clean W(110) surface, reaction Hf(NMe2)4 → C8H23HfN4* + H* (by C-H scission; Hf(NMe2)4 = tetrakis(dimethylamido)hafnium) at a full inhibitor layer of tris(dimethylamino)(methyl)silane (bound by SiMe(NMe2)3 → SiC5H15N2* + C2H6N*; 1.3 per nm²), less one molecule per cell,, simulation cell cross-section 1.48 nm² / rev-vdW-DF2//r2SCAN+rVV10 (remark: not checked against measurements) / apparent activation energy relative to the separated reactants -1.31 eV / activation energy E$_{a}$ referenced to the adsorbed state 0.34 eV / shift of the transition-state energy by the inhibitor, inhibited less uninhibited surface, each at its best site 1.73 eV / reaction energy from the separated reactants to the adsorbed products -2.19 eV
clean Ru(0001) surface, reaction Hf(NMe2)4 → C8H23HfN4* + H* (by C-H scission; Hf(NMe2)4 = tetrakis(dimethylamido)hafnium) at a full inhibitor layer of diethyl disulfide (bound by Et2S2 → 2 C2H5S*; 2.5 per nm²), less one molecule per cell,, cell footprint 1.57 nm², gas pressure set to 10 Pa / transition-state theory on r2SCAN+rVV10 (remark: not checked against measurements; an unconfirmed saddle; no path to this product was searched; with estimated vibrations) / log10(k$_{rev}$/s⁻¹) at 250 °C 0.5
OH- and H-passivated Si(100)-(2×1) with one of each on every dimer and the OH groups lined up on a single side of the row, reaction Ru(dmbd)(CO)3 → Ru(dmbd)(CO)2* + CO (Ru(dmbd)(CO)3 = tricarbonyl(2,3-dimethylbutadiene)ruthenium), cell footprint 1.18 nm², gas pressure set to 10 Pa / transition-state theory on ωB97M-V//r2SCAN+rVV10 (remark: r2SCAN+rVV10 missed its lab check on sticking probabilities; with estimated vibrations) / k$_{B}$ T² d ln k/dT for the reaction from the adsorbed state at 250 °C 1.62 eV / log10(k/s⁻¹) from the adsorbed state at 250 °C -2.4 / log10(k$_{rev}$/s⁻¹) at 250 °C 8.4 / log10 of the reactive sticking probability at 250 °C -14.6
amorphous HfO2 with 6.7 F per nm², tricarbonyl(trimethylenemethane)ruthenium adsorbed on a full inhibitor layer of aniline (bound by aniline → aniline*; 3.3 per nm²), less one molecule per cell,, 1.19 nm² cell, gas at 10 Pa / transition-state theory on rev-vdW-DF2//r2SCAN+rVV10 (remark: not checked against measurements; one patch of a glass that a learned potential made; the slab has a lower form; with estimated vibrations) / log10(θ) at adsorption-desorption equilibrium for the intact molecule, 250 °C, reactions ignored -8.3
amorphous SiO2 with 4.1 OH per nm², reaction Mo(MeCp)(CO)2(NO) → Mo(MeCp)(CO)(NO)* + CO (Mo(MeCp)(CO)2(NO) = dicarbonyl(methylcyclopentadienyl)(nitrosyl)molybdenum) at a full inhibitor layer of acetic acid (bound by AcOH + OH* → C2H3O2* + H2O; 3.4 per nm²), 1.45 nm² cell / HSE06-D3(BJ)//r2SCAN+rVV10 (remark: not checked against measurements; one patch of a glass that a learned potential made; the slab has a lower form) / reaction energy from the separated reactants to the adsorbed products 0.88 eV
hexagonal La$_{2}$O$_{3}$(0001) surface with a hydroxyl density of 10.0 OH/nm², MoOCl4 adsorbed, simulation cell cross-section 1.20 nm² / HSE06-D3(BJ)//r2SCAN+rVV10 (remark: not checked against measurements; includes a surface proton's move; the adsorbed molecule has a nearly broken bond; the slab has a lower form; the surface has many forms, and lower ones may exist) / non-dissociative adsorption energy (negative if bound) -3.79 eV
clean Mo(110) surface, reaction MoF6 → MoF5* + F* at a full inhibitor layer of acetylacetone (enol) (bound by Hacac → C5H7O2* + ½ H2; 3.3 per nm²), simulation cell cross-section 1.54 nm² / r2SCAN+rVV10 (remark: not checked against measurements; the adsorbed precursor is ionized, so this holds only at about one per cell) / activation energy E$_{a}$ referenced to the adsorbed state 1.60 eV
bare TiN(100), tricarbonyl(trimethylenemethane)ruthenium adsorbed on a full inhibitor layer of pinacolborane (bound by HBpin → HBpin*; 2.2 per nm²), less one molecule per cell,, 1.78 nm² cell / transition-state theory on rev-vdW-DF2//r2SCAN+rVV10 (remark: not checked against measurements; its electronic state is in doubt; the inhibitors move aside, over an unknown barrier; with estimated vibrations) / Arrhenius E$_{des}$ for intact molecular desorption at 250 °C 1.00 eV / log10 of the rate coefficient for molecular desorption in s⁻¹ at 150 °C 7.4 / log10 of the rate coefficient for molecular desorption in s⁻¹ at 250 °C 9.7 / log10 of the rate coefficient for molecular desorption in s⁻¹ at 350 °C 11.2
a-Al$_{2}$O$_{3}$ slab with 7.2 surface OH per nm², reaction C8H11O3Si* + H* → C8H12O3Si at a full inhibitor layer of trimethoxy(phenyl)silane (bound by SiPh(OMe)3 + H* → SiC8H11O2* + CH4O; 1.8 per nm²), simulation cell cross-section 1.11 nm² / transition-state theory on r2SCAN+rVV10 (remark: this method missed its lab check on layers' densities and losses; one patch of a glass that a learned potential made; the slab has a lower form) / log10 of the site-normalized net reaction rate in s⁻¹ at 150 °C, with competing channels neglected -2.4 / log10 of the site-normalized net reaction rate in s⁻¹ at 250 °C, with competing channels neglected 2.0 / log10 of the site-normalized net reaction rate in s⁻¹ at 350 °C, with competing channels neglected 5.0 / log10 of the site-normalized net reaction rate in s⁻¹ at 450 °C, with competing channels neglected 7.1
amorphous MoO3 with 4.1 OH per nm² (a model of molybdenum's native oxide), reaction Ru(EtCp)2 → C14H17Ru* + H* (by C-H scission; Ru(EtCp)2 = bis(ethylcyclopentadienyl)ruthenium) at a full inhibitor layer of bis(dimethylamino)dimethylsilane (bound by SiMe2(NMe2)2 + H* → SiC4H12N* + C2H7N; 2.0 per nm²), 1.46 nm² cell, gas at 10 Pa / transition-state theory on rev-vdW-DF2//r2SCAN+rVV10 (remark: not checked against measurements; a structure isn't fully relaxed; from a constrained structure, not a true saddle; its electronic state is in doubt; one patch of a glass that a learned potential made; with estimated vibrations) / log10(k$_{rev}$/s⁻¹) at 250 °C 0.9
clean Cu(111) surface, reaction HfCp2Me2 → HfC11H13* + CH3* (HfCp2Me2 = bis(cyclopentadienyl)dimethylhafnium) at a full inhibitor layer of aniline (bound by aniline → C6H6N* + ½ H2; 5.4 per nm²), less one molecule per cell,, simulation cell cross-section 1.48 nm² / rev-vdW-DF2//r2SCAN+rVV10 (remark: not checked against measurements; a surface atom is drawn up, over an unknown barrier; from a constrained structure, not a true saddle) / apparent activation energy relative to the separated reactants 4.09 eV / activation energy E$_{a}$ referenced to the adsorbed state 4.59 eV / shift of the transition-state energy by the inhibitor, inhibited less uninhibited surface, each at its best site 4.03 eV
distorted bare cubic TaN(100) surface, reaction MoO2Cl2 → MoO2Cl* + Cl* at a full inhibitor layer of bis(dimethylamino)dimethylsilane (bound by SiMe2(NMe2)2 → SiC4H12N* + C2H6N*; 1.3 per nm²), less one molecule per cell,, cell footprint 1.54 nm², gas pressure set to 10 Pa / transition-state theory on r2SCAN+rVV10 (remark: not checked against measurements; its electronic state is in doubt; other bonds change too; the ideal slab's distortion is peculiar to this cell; with estimated vibrations) / log10 of the site-normalized net reaction rate in s⁻¹ at 250 °C, with competing channels neglected 4.2 / log10 of the site-normalized net reaction rate in s⁻¹ at 400 °C, with competing channels neglected 4.1 / log10 of the site-normalized net reaction rate in s⁻¹ at 550 °C, with competing channels neglected 4.0